DFT results

When NiSi(111) slab with Ni/Si termination and a SiCl adsorbate layer (surface cell area 1.16 nm²) is calculated with r²SCAN+rVV10//rev-vdW-DF2 (remark: not checked against measurements), the mean formation energy per adsorbate (0.9 per nm², against SiH4(g), HCl(g) and H2(g)) is -2.06 eV, the mean formation energy per adsorbate (3.5 per nm², against SiH4(g), HCl(g) and H2(g)) is -1.78 eV, the mean formation energy per adsorbate (6.9 per nm², against SiH4(g), HCl(g) and H2(g)) is -1.37 eV, the mean formation energy per adsorbate (8.6 per nm², against SiH4(g), HCl(g) and H2(g)) is -1.27 eV and the mean formation energy per adsorbate (9.5 per nm², against SiH4(g), HCl(g) and H2(g)) is -1.15 eV.
We ran r²SCAN + a Boltzmann size-effect model on L21 MgNi₂Sn (single-crystalline, (001) top surface, in-plane current with I ⟂ [110], specularity parameter p = 0 at all surfaces) (remark: not checked against measurements; its bulk resistivity comes from a calculation that missed its lab check) and found that its thin-film resistivity at 295 K (5 nm thick) is 19.6 μΩ cm, its thin-film resistivity at 295 K (10 nm thick) is 14.6 μΩ cm and its thin-film resistivity at 295 K (20 nm thick) is 11.6 μΩ cm.
We ran HSE06 on r²SCAN+rVV10 geometries on boron-doped GaN, hexagonal BN-like polymorph with planarity enforced, 20.8% cation-site doping (unstressed, disorder represented by a single Ga₃₈B₁₀N₄₈ quasirandom cell) (remark: not checked against measurements) and found that its energy relative to the wurtzite phase is 392.2 meV per formula unit.
When the first transition state in the aqueous cleavage of the Si-C bond of Si(OH)3-CH2SiH3 (a cluster model of SiC or SiCO) by water (3 further explicit waters, in pure water, associative path; at this point: Si-O forms and 2 H transfers) is calculated with B3LYP-D4/C-PCM, the Si-C distance (bond to the leaving group) is 1.886 Å, the magnitude of the imaginary frequency is 711 cm-1, the Si-O distance (forming bond) is 1.849 Å and the angle between the forming bond and the bond to the leaving group is 92 degrees.
We ran r²SCAN + defect scattering theory on oxygen at an interstitial site in Ru (P6₃/mmc, hexagonal) and found that its residual resistivity in the dilute limit (averaged over directions) is 6.50 μΩ cm per at.%, its residual resistivity in the dilute limit (along a) is 7.17 μΩ cm per at.% and its residual resistivity in the dilute limit (along c) is 5.17 μΩ cm per at.%.
We ran r²SCAN+rVV10//rev-vdW-DF2 on an adlayer of atomic Cl on Hf/N-terminated HfN(100) (1.03 nm² cell) (remark: not checked against measurements; the program warned about an electronic state) and found that its mean formation energy per adsorbate (1.0 per nm², against Cl2(g)) is -3.77 eV, its mean formation energy per adsorbate (1.9 per nm², against Cl2(g)) is -3.71 eV, its mean formation energy per adsorbate (3.9 per nm², against Cl2(g)) is -3.62 eV, its mean formation energy per adsorbate (4.9 per nm², against Cl2(g)) is -3.59 eV, its mean formation energy per adsorbate (6.8 per nm², against Cl2(g)) is -3.41 eV and its mean formation energy per adsorbate (7.8 per nm², against Cl2(g)) is -3.38 eV.
When interstitial H near the interface of Al2O3 on GaN(0001) (5.1 Å into the amorphous Al2O3 from interface 1, the Ga face, (0001), of GaN against Al2O3, bonded to 1 O at charge +1, bonded to 1 Al at charge -1) is calculated with HISS (remark: one site in one model; shallow levels aren't counted; includes a wider rearrangement of the stack), the stable charge with the Fermi level at the VBM of GaN is 1 e and the stable charge with the Fermi level at the CBM of GaN is -1 e.
We ran PBEsol + defect scattering theory on Au on Mo's site in Mo (Im-3m) and found that its residual resistivity in the dilute limit is 6.89 μΩ cm per at.%.
When NiCp2 adsorbed on α-cristobalite SiO2(101) with 2.4 OSiMe3 and 2.4 OH per nm² (coverage 0.61 per nm², reacted: NiC11H13 (with CH3 from the surface, on Si), 2 Ni-C bonds opened) is calculated with RPBE-D3//r²SCAN+rVV10 (remark: not checked against measurements; one of several forms of this termination; other products may be lower), the reactive adsorption energy from the gas (negative if exothermic) is -0.74 eV.
When the complex formed by a vacant hafnium site and hydrogen at an interstitial site in monoclinic HfO₂ (P2₁/c, monoclinic) (charge -1, at a 3-fold site of O, C1 symmetry, local vibrational mode: the highest of 3, mainly a stretch of O-H) is calculated with r²SCAN (remark: the structure may be metastable in r2SCAN; the structure changed as it relaxed), the anharmonic fundamental wavenumber (along this mode alone) is 3444 cm-1, the anharmonic first-overtone wavenumber is 6696 cm-1, the anharmonic fundamental wavenumber (with D in place of H) is 2545 cm-1, the anharmonic H/D wavenumber ratio is 1.353 and the anharmonic change of the wavenumber (from the harmonic one) is -5.1 %.
We ran scalar-relativistic MP2 on an isolated pair of neutral S and Ru atoms (lowest electronic state found, classical scattering by the repulsive part of the potential, by centre-of-mass energy) (remark: not checked against measurements) and found that its momentum-transfer cross section (at 100 eV) is 3.64 Å².
We ran PBE0-D3(BJ)//ωB97X-D3(BJ) on CH₃⁻ formation from gaseous AcOH by electron-induced ion-pair dissociation, leaving HOCO⁺ (parent molecule: acetic acid) (remark: not checked against measurements) and found that its thermochemical threshold energy at 0 K is 12.15 eV.
When near-interfacial oxygen vacancy in the Si₄O₅N₂/Si(001) system (4.7 Å into the amorphous Si4O5N2 from interface 1, total charge 0, reaction: among the atoms of Si-Si + H2, a step that breaks H-H and forms Si-H and Si-H) is calculated with HISS (remark: one path at one site in one model; may include a change elsewhere in the stack; not checked against measurements), the energy of the initial state relative to the neutral site alone and H2 in the gas is 0.14 eV and the energy of the final state relative to the neutral site alone and H2 in the gas is -2.93 eV.
We ran RPBE//PBE0-D3(BJ) on the gas-phase reaction Sc(N(CH3)2)3 → ScH(N(CH3)2)2 + CH3NCH2 (remark: not checked against measurements) and found that its reaction enthalpy at 298 K is 154.8 kJ/mol.
When SiF₃_ad → SiF₂_ad + F_ad on δ-Ni₂Si (100) (Ni-terminated, axes b < a < c) is calculated with RPBE//rev-vdW-DF2, the activation barrier from the adsorbed reactant is 0.98 eV.
When the reaction CHCHCHCHCH* → CHCHCHCCH* + H* on Cu(111) is calculated with harmonic transition-state theory on RPBE//rev-vdW-DF2 (remark: the barrier may be too low, as DFT didn't follow the whole path), the log10 of the forward rate constant in s⁻¹ (200 °C) is 2.6, the log10 of the forward rate constant in s⁻¹ (300 °C) is 4.5, the log10 of the forward rate constant in s⁻¹ (400 °C) is 5.9 and the log10 of the backward rate constant in s⁻¹ (300 °C, per site at unit coverages) is 5.8.
We ran HSE06 on r²SCAN geometries on a Ga atom (neighbours O at 1.83, 1.83, 1.84 and 1.85 Å; nearest metal In at 3.04 Å; 4.77 Å from the defect) at an O vacancy (charge +1; the missing O was bonded to 1 Ga and 2 Zn; nearest metals Ga at 1.6 Å, Zn at 1.9 Å, Ga at 3.0 Å, Zn at 3.2 Å and Ga at 3.7 Å) in amorphous InGaZnO₄ with a low mass density of 5.53 g cm⁻³ (remark: a learned potential made the glass; this form is never the stable one in HSE06) and found that its net s spin on the atom (in its PAW sphere) is 0.001 electrons, its net p spin on the atom (in its PAW sphere) is 0.001 electrons and its net d spin on the atom (in its PAW sphere) is 0.001 electrons.
We ran LAK on LaRh₂P₂ (P4/nmm, tetragonal) (r2SCAN-optimized geometry) and found that its mean Fermi velocity is 4.34 ×10⁵ m/s.
We ran ωB97X-D3(BJ) on an intermediate of the gas-phase silylation Pt(CH3)2(cod) + SiH4 → Pt(SiH3)(CH3)(cod) + CH4 (singlet, whose only reacting bonds are the old Pt-C and the new Pt-Si; cod: 1,5-cyclooctadiene) and found that its Pt-C distance (bond that the reaction breaks) is 2.08 Å, its Pt-C Mayer bond order (bond that the reaction breaks) is 0.92, its H-Si distance (bond that the reaction breaks) is 2.69 Å, its H-Si Mayer bond order (bond that the reaction breaks) is 0.06, its Pt-Si distance (bond that the reaction forms) is 2.30 Å and its Pt-Si Mayer bond order (bond that the reaction forms) is 0.94.
We ran HSE06-D3(BJ)//r²SCAN+rVV10 on the reaction Zr* + F* + Hacac(g) → Zr(acac)* + HF(g) at the added Zr atom (originally bonded to 6 F) on β-ZrF₄(100) bearing one additional ZrF₄ unit (1.54 nm² surface cell) (remark: not checked against measurements) and found that its reaction energy of the ligand's uptake is -0.90 eV.
We ran PBEsol + transition-state theory with r²SCAN vibrations on Si vacancy in Ti5Si3 (P63/mcm) (remark: the same calculation in r2SCAN missed its lab check on diffusion in compounds) and found that its log10 of the defect's own diffusion coefficient in cm²/s at 300 °C (along c) is -20.5.
When the reaction Ti(CH3)* → Ti* + CH3* on Si-terminated TiSi(210) (axes b < c < a) is calculated with r²SCAN+rVV10//rev-vdW-DF2 (remark: this method puts whole depositions too far uphill), the reaction energy (each species adsorbed separately) is 0.70 eV.
We ran HSE on wurtzite AlN with Sc on 27.1% of the cation sites (stress-free, one quasi-random Al35Sc13N48 cell) (remark: the same calculation in r2SCAN+rVV10 missed its lab check) and found that its optical permittivity perpendicular to c is 4.63 and its optical permittivity along c is 4.83.
We ran optB88-vdW//rev-vdW-DF2 on CH₂CC(a) → CHCC(a) + H(a) on the W(110) facet (remark: the same calculation in rev-vdW-DF2 missed its lab check) and found that its activation barrier from the adsorbed reactant is 0.92 eV.
When monoclinic (P21/c) ZrO2 with Ce on 12.5% of the cation sites (stress-free, one quasi-random Zr28Ce4O64 cell) is calculated with r²SCAN+rVV10, the mean Bader charge of Ce is 2.41 e, the mean Bader charge of Zr is 2.68 e and the mean Bader charge of O is -1.32 e.
We ran ωB97M-V//PBE0-D3(BJ) on the gas-phase reaction [Zr(OiPr)4]2 → 2 Zr(OiPr)4 (remark: not checked against measurements) and found that its dissociation enthalpy at 298 K is 164.3 kJ/mol, its Gibbs energy of reaction at 298 K and 1 bar is 77 kJ/mol, its Gibbs energy of reaction at 500 K and 1 bar is 19 kJ/mol and its Gibbs energy of reaction at 700 K and 1 bar is -38 kJ/mol.
When a W vacancy in a stack of amorphous HfO2 between W(110) electrodes with 6.2 more O per nm² (in the electrode's outer plane at interface 1, at a site bonded to 2 O + 6 W, 8.8×10¹³ per cm²) is calculated with HSE (remark: one site in one model; includes a wider rearrangement of the stack; only its sign was checked against measurements), the shift of the electron barrier (positive if the effective work function rises) is -0.08 eV.
When aniline adsorbed on GaN(0001), with OH on three in four of the top Ga atoms and H2O on the rest (molecular adsorbate, areal density 0.95 nm⁻²) is calculated with HSE06-D3//r²SCAN+rVV10 (remark: not checked against measurements; the slab has an unscreened polarization field; the surface is metastable, as it has a lower form; at best metastable, as a reacted form is lower in r2SCAN+rVV10), the adsorption energy (negative if bound) is -0.77 eV.
When a Zn atom (bonded to 4 O at 1.94 to 2.01 Å) in amorphous multicomponent oxide with In, Ga and Zn cations in a mole ratio of 2:1:2 (pristine, quenched model 3) is calculated with r²SCAN (remark: such values missed their lab check; a learned potential made the glass; the sign means little, as η is near 1), the quadrupole coupling C_Q of ⁶⁷Zn is -9.2 MHz and the field-gradient asymmetry η is 0.93.
We ran transition-state theory on optB88-vdW//r²SCAN+rVV10 on the reaction Mo(PhEt)2 → Mo(PhEt)* + PhEt* (Mo(PhEt)2 = bis(ethylbenzene)molybdenum) on clean TiN(100) (supercell area 1.16 nm², p_gas = 10 Pa) (remark: r2SCAN+rVV10 missed its lab check on sticking probabilities; from a constrained structure, not a true saddle; with estimated vibrations) and found that its log10 of the rate constant of the reaction from the adsorbed state in s⁻¹ (250 °C) is 2.1.
We ran r²SCAN + transition-state theory on hydrogen interstitial (H_i) in amorphous Ga-Zn oxide with Ga:Zn = 1:1 (number of atoms: 162, sample index: 3) (remark: a learned potential made the glass; the activation energy is too high, to judge by measurements) and found that its activation energy of the defect's diffusivity (charge +1, 100 to 400 °C) is 1.28 eV and its log10 of the diffusivity's Arrhenius prefactor in cm²/s (charge +1, 100 to 400 °C) is -0.3.
We ran r²SCAN on Ga-substituted SiGe (F-43m, 1.56% Ga occupancy on the Si site, 3.7×10²⁰ cm⁻³) (ordered alloy, neutral dopants in a periodic supercell, undoped r2SCAN lattice parameters, without SOC) (remark: the same calculation in HSE06 missed its lab check) and found that its optical effective mass of the holes is 0.303 m_e and its unscreened plasma energy is 1.29 eV.